Simulation summary

| formula | space group | case | theory | remark | result |
|---|---|---|---|---|---|
| rhombohedral ZnInGaO₄ | R3m, no. 160 | Sn_Ga, ordered structure, charge state +1, phonon-carrier scattering neglected, defect concentration 1×10²⁰ cm⁻³, directionally averaged | PBEsol (partly with r2SCAN force constants) + T-matrix and Boltzmann transport | the same calculation in r2SCAN missed its lab check on dopants that give free carriers; the defect's scattering is probably a little low; the real, disordered material conducts heat much less well; probably a little high, from the phonon mesh | relative reduction in κ_ph (300 K) 6.5 %; thermal resistivity increment ΔW (300 K) 3.0 m K/kW |
| 5-atom Ru cluster on the bare m-ZrO₂(1̄11) surface | - | unreacted with the surface | r2SCAN+rVV10 | this method missed its lab check | energy of the heaped or upright form less the flat-lying form -1.06 eV |
| a-HfO₂ with an OH site density of 6.7 sites/nm² | - | reaction [C6H6N]* + HfCp(NMe2)3 → NMe2* + [C6H6N]Hf(C5H5)(NMe2)2 (HfCp(NMe2)3 = (cyclopentadienyl)tris(dimethylamido)hafnium) at a full inhibitor layer of aniline (bound by aniline + OH* → C6H6N* + H2O; 4.2 per nm²), 10 Pa gas pressure, 1.19 nm² cell | transition-state theory on rev-vdW-DF2//r2SCAN+rVV10 | not checked against measurements; from a constrained structure, not a true saddle; one patch of a glass that a learned potential made; with estimated vibrations | log10(k/s⁻¹) from the adsorbed state at 250 °C -26.4 |
| Sn4As3 | R-3m | r2SCAN structure | r2SCAN + Boltzmann transport with a constant relaxation time | this method missed its lab check on Hall coefficients for a constant mean free path; without dispersion, so weakly bound layers or chains may lie too far apart; the mean Hall coefficient's sign depends on the scattering that is assumed | ordinary Hall effect (OHE) coefficient in a weak a-axis magnetic field at 295 K (negative for electrons) -1.92 ×10⁻¹⁰ m³/C; R_H (ordinary, B → 0, B ∥ c, T = 295 K, negative if electron-like) -3.35 ×10⁻¹⁰ m³/C; orientationally averaged weak-field ordinary Hall coefficient at 295 K -2.40 ×10⁻¹⁰ m³/C |
| α-quartz SiO₂ | - | As_Si–Mg_Si complex, charge 0, spin 1/2, about C1 symmetry, nucleus: Si with 4 O at 1.61 Å, 1.61 Å from the atom with the most spin | DFT-HSE06 | HSE06, which gave the structure, may spread the hole too far | atomic spin population (Voronoi partitioning) 0.000 electrons; s contribution to the site's PAW-sphere spin magnetisation -0.003 electrons; local p-channel spin population (PAW-sphere projection) -0.004 electrons; d contribution to the site's PAW-sphere spin magnetisation 0.003 electrons |
| amorphous Al2O3 with 7.2 OH per nm² | - | band of the rock of CH3 bonded to Si (mixed with the antisymmetric Si-C stretch of CH3 bonded to Si; the lower in wavenumber of 2 such; 2 modes per cell) at the reacting site after the step O-H* + SiMe3(NMe2) → O-SiMe3* + HNMe2, 1.1 nm² cell | r2SCAN+rVV10 | such values missed their lab check in r2SCAN+rVV10; one small patch, and a learned potential made the glass; the product may have lower forms | intensity-weighted average harmonic wavenumber 754 cm-1; harmonic wavenumber ν̃ of the deuterated analogue (D instead of H) 613 cm-1 |
| Br-adsorbed TiN(100) (θ = 1.4 Br/nm², initially adsorbate-free surface) | - | 0.71 nm² surface cell | rev-vdW-DF2//r2SCAN+rVV10 | - | φ 4.62 eV; work function change relative to the unmodified surface 1.43 eV |
| reaction Ru(EtCp)(dmpd)* → Ru(cyclo[C(CHCH3)CHCHCHCH])(dmpd)* + H* on Ru(0001) precovered with 3.8 NH per nm² | - | 1.59 nm² cell, dmpd: 2,4-dimethylpentadienyl | harmonic transition-state theory on optB88-vdW//rev-vdW-DF2 | the same calculation in rev-vdW-DF2 missed its lab check on clean surfaces' barriers; may be too fast, as any rise to the separated fragments isn't counted | log10 k_f(200 °C) in s⁻¹ 6.7; log10 k_f(300 °C) in s⁻¹ 7.9; log10 k_f(400 °C) in s⁻¹ 8.7 |
| an isolated pair of neutral Rb and Tl atoms | - | lowest electronic state found, the interaction energy over the bare nuclei's repulsion | scalar-relativistic r2SCAN | not checked against measurements; lacks spin-orbit coupling, which matters here | φ(r = 1.1 Å) 0.00446; φ(r = 1.2 Å) 0.00325; φ(r = 1.3 Å) 0.00239; φ(r = 1.4 Å) 0.00177; φ(r = 1.5 Å) 0.00132; φ(r = 1.6 Å) 0.000993 |
| cubic CaF₂ | - | Al_Ca | r2SCAN with HSE06 band edges | the host's gap may be too narrow; this method missed its lab check | (+1/-1) CTL above the VBM 7.96 eV; (+1/-1) CTL below the CBM 1.49 eV |
| orthorhombic ReCoB | Pnma, no. 62 | r2SCAN cell and atomic positions, with c > a > b | r2SCAN with spin–orbit coupling + Boltzmann transport with a constant mean free path | the same calculation in r2SCAN missed its lab check; so anisotropic that a polycrystal's value can lie far from the mean | Hall carrier density at 295 K from the absolute value of the average Hall coefficient 3.47 ×10²² cm⁻³; Hall mobility at 295 K divided by the mean free path in nm 1.14 cm2/V·s |
| interstitial O₂ in an amorphous In–Ga–Zn oxide with atomic ratio In:Ga:Zn = 3:2:1 | - | next to a void, where at charge 0 it settles as molecular O₂ in the triplet state, one O lacking metal bonds and the other forming a 2.39 Å bond to In | DD-PBE0 | a learned potential made the glass; not checked against measurements, and a related check on crystals missed; one site in one model | (0/-2) CTL below the CBM 1.17 eV; (0/-1) CTL below the CBM 1.31 eV; (-1/-2) CTL below the CBM 1.03 eV |
| amorphous In-Ga-Zn oxide (In:Ga:Zn = 1:1:4) | - | Zn atom (bonded to 4 O; 3.63 Å from the defect) at an O vacancy holding one H (charge -1; as H on metal; the missing O was bonded to 4 Zn; nearest metals Zn at 1.1 Å, Zn at 1.6 Å, Zn at 2.2 Å, Zn at 3.2 Å and Zn at 3.3 Å) | DFT-r2SCAN | not checked against measurements; a learned potential made the glass; metals trap two of the electrons, and in HSE06 such forms are almost never as stable as charge +1; includes a lasting rearrangement of the glass; without the cell's charged background, about 0.2 eV higher per unit of positive charge; with the core hole its sign may differ | initial-state Zn 1s core-level binding energy shift relative to the Zn average in the defect-free film -0.25 eV; initial-state zinc 1s core-electron binding energy minus that of the same atom without the defect -0.13 eV |
| P on S's site in free-standing monolayer 2H-WS2 | - | - | DFT-HSE06 | depends on the cell's size; the carrier is lower when delocalised; such values missed their lab check | (+1/0) CTL above the VBM -0.29 eV; (+1/0) CTL below the CBM 2.65 eV; ε(+1/0) − E_vac -6.40 eV |
| the reaction Rh(acac)3(g) + 3/2 CH3CH2OH(g) → Rh(s) + 3 Hacac(g) + 3/2 CH3CHO(g) | - | Hacac: acetylacetone (enol), acac: acetylacetonate | r2SCAN+rVV10//rev-vdW-DF2 | this method missed its lab check, putting depositions too far uphill | ΔE_el for the reaction 0.97 eV; reaction free energy at 200 °C with each gas at 1 bar -1.11 eV; reaction free energy at 300 °C with each gas at 1 bar -1.48 eV; reaction free energy at 400 °C with each gas at 1 bar -1.85 eV |
| the aqueous cleavage of the Ge-Ge bond of Ge(GeH3)(OH)2-GeH3 (a cluster model of germanium) by H2F3⁻ | - | 3 further explicit waters, etchant at 1 mol/L, associative path | LC-ωPBE-D3(BJ)/SMD//B3LYP-D4 | this method missed its lab check | G_rel of the product complex (25 °C, reference: infinitely separated reactants) 4.1 kJ mol⁻¹ |